Computed values

BaSnV2O8 in P-3m1 | r2SCAN (remark: doubtful) | direction-averaged hole mass mh (harmonic mean) 2.053 m_e
Au2BiScSe4 in Amm2, orthorhombic | mBEEF | direction-averaged hole mass mh (harmonic mean) 0.744 m_e | median of the optical transition energies 2.861 eV
Cs2InCl5 in P4/mmm, -1% uniaxial strain along [100] | r2SCAN (remark: doubtful) | direction-averaged hole mass mh (harmonic mean) 1.728 m_e
XeC2O4F2 in C2/m, -4.5% biaxial strain in the (100) plane | rVV10 (remark: doubtful) | direction-averaged hole mass mh (harmonic mean) 3.267 m_e
LuSF in R-3m, rhombohedral, +1.12% shear strain between [0001] and [11-20] | PBEsol | direction-averaged hole mass mh (harmonic mean) 0.499 m_e | elastic strain energy 0.201 meV/atom | τ 0.326 GPa
ZnGe2O5 in C2/c, monoclinic | PBEsol (remark: doubtful) | direction-averaged hole mass mh (harmonic mean) 2.389 m_e
In5Br4I in C2/m, monoclinic, +2.4% shear strain between [001] and [010] | PBEsol (remark: doubtful) | direction-averaged hole mass mh (harmonic mean) 0.212 m_e
AgC6F5 in Cmcm, orthorhombic | GLLB-SC | direction-averaged hole mass mh (harmonic mean) 1.125 m_e
CuAg3Zn2Si2S8 in P1, triclinic, +2% uniaxial strain along [010], other dimensions held | r2SCAN | direction-averaged hole mass mh (harmonic mean) 0.954 m_e | elastic strain energy 2.432 meV/atom | σ_uniaxial (tensile > 0) 1.986 GPa
Mg2Zn4Se5Te in Cm, +2% biaxial strain in the (100) plane, other dimensions held | r2SCAN | direction-averaged hole mass mh (harmonic mean) 0.384 m_e | elastic strain energy 7.515 meV/atom | ⟨σ∥⟩ (tension positive) 2.449 GPa
SbAs3Se6 in P2_1/m, monoclinic, -1.6% uniaxial strain along [100] | r2SCAN+D3(BJ) | direction-averaged hole mass mh (harmonic mean) 0.468 m_e | elastic strain energy 0.619 meV/atom | σ_uniaxial (tensile > 0) -0.472 GPa
Pb2SnTi3O9 in P4/mmm, tetragonal, at 4 GPa | PBEsol | direction-averaged hole mass mh (harmonic mean) 0.413 m_e
CBr3F3Ge in C2/m, monoclinic, on the lattice of CCl3F3Ge | rVV10 | direction-averaged hole mass mh (harmonic mean) 1.748 m_e
zinc-blende BeTe | PBEsol | direction-averaged hole mass mh (harmonic mean) 0.274 m_e
CsRbAg6Te4 in C2/m, -1.6% uniaxial strain along [001] | r2SCAN (remark: doubtful: the result may have an error that comes from the set-up or the analysis) | direction-averaged hole mass mh (harmonic mean) 0.536 m_e
rhombohedral BiFeO3 in R3c, rhombohedral, +1% biaxial strain in the (11-20) plane | PBEsol | direction-averaged hole mass mh (harmonic mean) 2.922 m_e | largest atomic spin magnetic moment 3.534 μB | elastic strain energy 1.162 meV/atom | ⟨σ∥⟩ (tension positive) 1.521 GPa [expt.: unstrained BiFeO3 (R3c): ordered moment 3.75 μB (for Fe)]
MgCd4Se5 in I-4, tetragonal | PBEsol | direction-averaged hole mass mh (harmonic mean) 0.222 m_e | polycrystalline shear modulus in the Voigt-Reuss-Hill approximation 15.08 GPa | Young's modulus (Voigt–Reuss–Hill average) 41.20 GPa | C11 67.46 GPa | C12 40.60 GPa
BeZn3SeTe3 in Amm2 | WC | direction-averaged hole mass mh (harmonic mean) 0.224 m_e
CO2 in P4_2/mnm, tetragonal, at 6 GPa | rVV10 (remark: doubtful: two programs disagree under rVV10) | direction-averaged hole mass mh (harmonic mean) 1.959 m_e
InF3 in R-3c | optB88-vdW | direction-averaged hole mass mh (harmonic mean) 2.851 m_e
SiGe5N8 in Pm | mBJ (remark: doubtful) | direction-averaged hole mass mh (harmonic mean) 4.359 m_e
Si3GeC2 in Cmc2_1, orthorhombic, +0.5% uniaxial strain along [100] | GLLB-SC | direction-averaged hole mass mh (harmonic mean) 0.640 m_e
wurtzite-derived Zn2PN3, +1.2% uniaxial strain along [100] | GLLB-SC | direction-averaged hole mass mh (harmonic mean) 0.873 m_e
Sc2O3 in Pbca, +1.2% biaxial strain in the (100) plane | PBEsol | direction-averaged hole mass mh (harmonic mean) 1.424 m_e | elastic strain energy 3.039 meV/atom | ⟨σ∥⟩ (tension positive) 3.534 GPa